## diamond cubic Si [Fd-3m], Zn on Si's site next to interstitial Cr, charge +1, spin 3/2, about C3v symmetry, nucleus: Si with 4 Si at 2.35 to 2.37 Å, 6.03 Å from the atom with the most spin, mean of 6 alike
HSE06 results
remark: may be spin-contaminated; the isotropic part lacks core polarization
principal ²⁹Si hyperfine value (smallest in size): 1.62 MHz
principal ²⁹Si hyperfine value (middle in size): 1.81 MHz
principal ²⁹Si hyperfine value (largest in size): 4.40 MHz

## 4H-SiC [P63mc], Hg on Si's site, 4H polytype, charge 0, spin 1, on the hexagonal site of Si, about Cs symmetry, nucleus: Si with 4 C at 1.84 to 1.88 Å, 1.84 Å from the atom with the most spin
HSE06 results
remark: the isotropic part lacks core polarization
principal ²⁹Si hyperfine value (smallest in size): 11.3 MHz
principal ²⁹Si hyperfine value (middle in size): 11.5 MHz
principal ²⁹Si hyperfine value (largest in size): 11.9 MHz